DFT results

We ran PBE0-D4//rev-vdW-DF2 on solid Zr(C16H34N2O2)2 (C16H34N2O2 has SMILES CN(CCN(C)CC([O-])C(C)(C)C)CC([O-])C(C)(C)C) (type: molecular crystal, space group: P-1, Z (primitive): 2, model: ordered (actual crystal disordered)) (remark: the same calculation in rev-vdW-DF2 missed its lab check on differences between like compounds) and found that its vibrationless sublimation energy Δ_subE at 0 K is 128.0 kJ/mol, its Δ_subH at 298 K (approximated by static Δ_subE − 2RT) is 123.1 kJ/mol and its change in D4 dispersion energy on sublimation (static, gas minus crystal) is 154.9 kJ/mol.
When solid Al(C9H11F6N2O)(Me)2 (C9H11F6N2O has SMILES CN(C)CCN=C(C=C([O-])C(F)(F)F)C(F)(F)F) (hypothetical molecular crystal isostructural with the In analogue, space group P21/c, 4 f.u. per primitive cell, ordered approximation to a disordered crystal) is calculated with r²SCAN-D4//rev-vdW-DF2 (remark: the same calculation in rev-vdW-DF2 missed its lab check on differences between like compounds), the vibrationless sublimation energy Δ_subE at 0 K is 101.4 kJ/mol, the ΔH_subl at T = 298 K is 95.3 kJ/mol and the change in D4 dispersion energy on sublimation (static, gas minus crystal) is 57.7 kJ/mol.
We ran r²SCAN-D4//rev-vdW-DF2 on solid Ga(C3H9OP)Cl3 (C3H9OP has SMILES CP(C)(C)=O) (molecular crystal, space group Cc, 2 formula units per primitive cell) (remark: the same calculation in rev-vdW-DF2 missed its lab check on differences between like compounds) and found that its vibrationless sublimation energy Δ_subE at 0 K is 119.3 kJ/mol, its ΔH_subl at T = 298 K is 115.2 kJ/mol and its change in D4 dispersion energy on sublimation (static, gas minus crystal) is 46.6 kJ/mol.
When solid Zr(C14H24N)(C7H7) (C14H24N has SMILES Cc1c(C(C)(C)C)[n-]c(C(C)(C)C)c1C, C7H7 has SMILES C1=CC=C[CH-]C=C1) (molecular crystal, space group P212121, 4 formula units per primitive cell) is calculated with PBE0-D4//rev-vdW-DF2 (remark: the same calculation in rev-vdW-DF2 missed its lab check on differences between like compounds), the vibrationless sublimation energy Δ_subE at 0 K is 102.5 kJ/mol, the Δ_subH at 298 K (approximated by static Δ_subE − 2RT) is 97.5 kJ/mol and the change in D4 dispersion energy on sublimation (static, gas minus crystal) is 118.4 kJ/mol.
We ran r²SCAN+rVV10//rev-vdW-DF2 on solid Zr(C9H18NO)3(NMe2) (C9H18NO has SMILES CC(C)(C)N=C([O-])C(C)(C)C) (molecular crystal, space group P21/c, 4 formula units per primitive cell, an ordered model of a disordered crystal) (remark: the same calculation in rev-vdW-DF2 missed its lab check on differences between like compounds) and found that its vibrationless sublimation energy Δ_subE at 0 K is 163.4 kJ/mol and its Δ_subH at 298 K (approximated by static Δ_subE − 2RT) is 158.4 kJ/mol.
We ran rev-vdW-DF2 on the sublimation Al2(C12H27O4Si)2(Me)4(s) → Al2(C12H27O4Si)2(Me)4(g) (C12H27O4Si has SMILES CC(C)(C)O[Si]([O-])(OC(C)(C)C)OC(C)(C)C) (molecular crystal, space group Pnn2, 2 formula units per primitive cell) (remark: this method missed its lab check on differences between like compounds; this functional's sublimation energies depend on the pseudopotentials) and found that its vibrationless sublimation energy Δ_subE at 0 K is 163.8 kJ/mol, its Δ_subH at 298 K (approximated by static Δ_subE − 2RT) is 158.9 kJ/mol, its intermolecular cohesive energy (molecules fixed in their crystal conformation) is 171.7 kJ/mol and its energy change upon gas-phase geometry optimization of a molecule extracted from the crystal is -7.9 kJ/mol.
When the sublimation of Be(BH4)2 (chain structure, I41cd, Z = 8 (primitive cell)) is calculated with r²SCAN+rVV10//rev-vdW-DF2 (remark: the same calculation in rev-vdW-DF2 missed its lab check on differences between like compounds), the vibrationless sublimation energy Δ_subE at 0 K is 81.1 kJ/mol and the ΔH_subl at T = 298 K is 74.8 kJ/mol.
We ran rev-vdW-DF2 on solid BCl3 (molecular crystal, space group P63/m, 2 formula units per primitive cell) (remark: this method missed its lab check on differences between like compounds; this functional's sublimation energies depend on the pseudopotentials) and found that its vibrationless sublimation energy Δ_subE at 0 K is 41.4 kJ/mol, its ΔH_subl at T = 298 K is 36.5 kJ/mol, its intermolecular cohesive energy (molecules fixed in their crystal conformation) is 41.4 kJ/mol and its energy change upon gas-phase geometry optimization of a molecule extracted from the crystal is 0.0 kJ/mol.
We ran r²SCAN+rVV10//rev-vdW-DF2 on the sublimation Cu3(C5H7N2)3(s) → Cu3(C5H7N2)3(g) (C5H7N2 has SMILES Cc1cc(C)[n-]n1) (crystalline molecular solid, P-1 symmetry, primitive-cell Z = 2) (remark: the same calculation in rev-vdW-DF2 missed its lab check on differences between like compounds) and found that its vibrationless sublimation energy Δ_subE at 0 K is 207.6 kJ/mol and its Δ_subH at 298 K (approximated by static Δ_subE − 2RT) is 202.6 kJ/mol.
We ran PBE0-D4//rev-vdW-DF2 on the sublimation 1/2 Zn2(C9H18NO)2(Et)2(s) → ZnC11H23NO(g) (C9H18NO has SMILES CC1(C)CCCC(C)(C)N1[O-]) (crystalline molecular solid, C2/c symmetry, primitive-cell Z = 2) (remark: the same calculation in rev-vdW-DF2 missed its lab check on differences between like compounds) and found that its vibrationless sublimation energy Δ_subE at 0 K is 123.6 kJ/mol and its Δ_subH at 298 K (approximated by static Δ_subE − 2RT) is 118.6 kJ/mol.
When Al(acac)3(s) (crystalline molecular solid, P21/c symmetry, primitive-cell Z = 4) is calculated with r²SCAN-D4//rev-vdW-DF2 (remark: the same calculation in rev-vdW-DF2 missed its lab check on differences between like compounds), the vibrationless sublimation energy Δ_subE at 0 K is 131.7 kJ/mol, the ΔH_subl at T = 298 K is 126.6 kJ/mol and the change in D4 dispersion energy on sublimation (static, gas minus crystal) is 79.8 kJ/mol.
We ran r²SCAN-D4//rev-vdW-DF2 on the sublimation Hf2(dmap)2(OiPr)6(s) → Hf2(dmap)2(OiPr)6(g) (hypothetical molecular crystal isostructural with the Zr analogue, space group P-1, 2 f.u. per primitive cell, ordered approximation to a disordered crystal) (remark: the same calculation in rev-vdW-DF2 missed its lab check on differences between like compounds) and found that its vibrationless sublimation energy Δ_subE at 0 K is 139.8 kJ/mol, its Δ_subH at 298 K (approximated by static Δ_subE − 2RT) is 134.9 kJ/mol and its change in D4 dispersion energy on sublimation (static, gas minus crystal) is 104.2 kJ/mol.